When Ga on As's site next to a vacancy of As in zinc-blende GaAs in F-43m (net spin 0 μB at charge +1 and 1 μB at charge 0, in a metastable form at charge 0) is calculated with r2SCAN (remark: this method missed its lab check), the E(0/+) - E$_{VBM}$ is 0.20 eV and the E$_{CBM}$ - E(0/+) is 0.76 eV.